DFT results

Compound & Symmetry & Case & Functional & Remark & Result \\
\hline
Ga6Te5Se & - & Hg_Ga (site 2 of 6) in a sheet, site fraction 1/18 & r²SCAN+D3(BJ)-ATM & doubtful & electron affinity χ 4.97 eV \\
strontium magnesium phosphide Sr2MgP2 & Cmc2_1 & - & GGA-PBEsol & - & formation energy per atom -1.05 eV/atom \\
NiCu2Al2 intermetallic & R-3m & Co_Ni, site fraction 1/7 & GGA-PBEsol & - & substitution energy 0.45 eV \\
Co2AlSi & - & (110) film, about 8 Å thick (on the ordered crystal's own axes), with Ga for the outermost Al & GAM & - & net magnetic moment μ 0.21 μ_B/atom \\
Zn2Al3GaSe4S4 & P222 & - & GGA-PBEsol & - & speed of sound (longitudinal, polycrystalline) 4.817 km/s; v_t (polycrystal) 2.735 km/s; Debye characteristic temperature from elastic data 324.5 K \\
Sr5Mg intermetallic & P-62m & (10-10) slab, film thickness 12.1 Å & r²SCAN & - & specific surface energy 0.41 J m⁻² \\
CaTiF5 & C2/c & Pb substituting for Ti, 16.7% Pb & r²SCAN+rVV10 & doubtful: this method may have relaxed the cell to another structure than the given one & maximum site-projected spin moment 0.734 μB \\
GaAl4P4As(100) surface & Imm2 & film thickness 3.9 Å & HSE & - & ionization energy 6.40 eV \\
ZrMo3C2N2 & C2/m & - & PET-OMat-S (machine-learned potential) & - & B_0 280 GPa \\
gold silver indium antimonide Au6AgIn2Sb & Cm & neutral V_In (10-fold site), simulation box of 30 atoms & HSE & - & density of states N(E) averaged over approximately E_F ± 0.4 eV 0.268 states/eV per atom \\
Sn2Ge3SeTe4 & R3m & (11-20) surface, 8.5 Å film & rev-vdW-DF2 & - & ionization energy 4.85 eV \\
rhodium aluminum germanide RhAl6Ge2 & P-62m & (10-10) slab, film thickness 5.8 Å & MS-B86bl & doubtful: it includes the strain energy of another functional's geometry & specific surface energy 0.85 J m⁻² \\
Li2MgIr intermetallic & P-43m & Cd_Mg (next to 4 Ir, 4 Li and 6 Mg), site fraction 1/8 & r²SCAN & - & density of states N(E) averaged over approximately E_F ± 0.4 eV 0.316 states/eV per atom \\
InAl2As3 & Pmn21 & (100) surface, 4.1 Å film & GW (G0W0 from r²SCAN) & - & calculated direct band gap 3.438 eV \\
Ru4Co & - & (0001) film, about 11 Å thick ({111} on the underlying cubic axes) & PBEsol+SOC & - & calculated band-gap energy 0.00 eV \\
CrRu2Co intermetallic & P4/mmm & neutral Ru_Cr, 32 atoms per supercell, pure elements as reference & GGA-PBEsol & - & defect formation enthalpy ΔH_f 0.46 eV \\
Ba2PtPd intermetallic & P2_1/m & (100) slab, film thickness 5.7 Å & r²SCAN & doubtful & work function φ 1.75 eV \\
calcium nickel silicide CaNiSi2 & P6_3/mmc & (11-20) slab, film thickness 3.8 Å & rMS-RPBEl & - & work function φ 3.69 eV \\
Ga3Al3As4Sb2 & P3m1 & Si_Al (site 3 of 3), site fraction 1/12 & DFT-LDA & - & calculated energy gap between occupied and unoccupied states 0.000 eV \\
BeZn3S4 & P-43m & - & GGA-PBEsol & - & mean electronic dielectric constant ε_∞ 5.888; mean long-wavelength refractive index 2.427; optical birefringence (extraordinary minus ordinary) 0.000 \\
Pb2Cd2Sn4Te7S & Cm & - & PET-OMat-S (machine-learned potential) & - & B_0 23 GPa \\
strontium nickel copper silicide SrNiCuSi & P-6m2 & - & PET-OMat-S (machine-learned potential) & - & c44 14.94 GPa; polycrystalline Poisson's ratio ν (Hill average) 0.301; speed of sound (longitudinal, polycrystalline) 4.691 km/s; v_t (polycrystal) 2.502 km/s; Debye characteristic temperature from elastic data 311.0 K \\
titanium vanadium carbide TiV2C2 & Immm & (010) slab, film thickness 4.0 Å & GGA-PBEsol & - & calculated band-gap energy 0.00 eV \\
BaRh2In9 intermetallic & P6/mmm & Hg_In (10-fold site), site fraction 1/18 & DFT-LDA & doubtful: it includes the strain energy of another functional's geometry & substitution energy -0.22 eV \\
Mg5CuNi2O8 & P4/mmm & neutral Ni vacancy (site 1 of 2), 32-atom cell & PBEsol+DMFT & - & max. long-lived d moment (PM state) 1.867 μB; largest instantaneous d-electron local moment 1.901 μB \\
CuInGa3 intermetallic & P2_1/m & (010) slab, film thickness 7.8 Å & GGA-PBEsol & - & density of states N(E) averaged over approximately E_F ± 0.2 eV 0.379 states/eV per atom \\
iron nickel tin oxide FeNiSnO4 & Imma & Bi_Fe, site fraction 1/4 & r²SCAN & - & lattice parameter along the a axis 6.012 Å; cell length b 6.333 Å; unit cell dimension c 8.882 Å; doped-site bond distance d_avg, averaged over the 4 nearest neighbours 2.250 Å; relative change in volume per atom 5.115 % \\
indium gallium arsenide In6GaAs7 & I-4m2 & Hg_In (site 1 of 3), site fraction 1/12 & r²SCAN+SOC & doubtful: it includes the strain energy of another functional's geometry & substitution energy 1.44 eV \\
InGa6P2As5 & Imm2 & neutral P-on-As antisite (site 1 of 5), 28-atom cell & r²SCAN & - & average outward breathing displacement of the defect's nearest neighbours -0.058 Å; maximum host-atom displacement Δr_max 0.062 Å \\
Hf6NiGa2 intermetallic & P-62m & Zr_Hf (14-fold site), 8.33% Zr doping & r²SCAN & doubtful: the cells may differ in a second way, such as a distortion that only some of them made, so their differences needn't come from the stated change & density of states N(E) averaged over approximately E_F ± 0.4 eV 0.861 states/eV per atom \\
NbFeSe2 & P21/c & - & HSE06+D3(BJ) & - & net magnetic moment μ 0.49 μ_B/atom \\
Ta3TiV6W2 intermetallic & R3m & - & HSE & - & calculated band-gap energy 0.00 eV \\